CoPtPdNi (space group P4mm)
functional: PET-OMat-S (machine-learned potential)
shear modulus (Hill average): 83.52 GPa
Young's modulus (Hill average): 215.4 GPa
elastic constant C11: 316.0 GPa
elastic constant C12: 79.20 GPa
elastic constant C13: 130.4 GPa
elastic constant C33: 226.1 GPa

CuBaP (space group P6₃/mmc), neutral Ba-site vacancy, periodic cell with 24 atoms
functional: RPBE
remark: doubtful: the average over energy may be far from the value at the Fermi level itself, and can even change the other way
density of states within about 0.4 eV of the Fermi level: 0.258 states/eV per atom

CrB-type CaSi, Sb substitutional on Si, 1/16 substitution
functional: DFT-r2SCAN
remark: doubtful: it includes the strain energy of another functional's geometry
substitution energy: -0.13 eV

BeGePAs (space group R3m), neutral Be-on-Ge antisite, 28-atom cell
functional: DFT-PBEsol
density of states within about 0.4 eV of the Fermi level: 0.189 states/eV per atom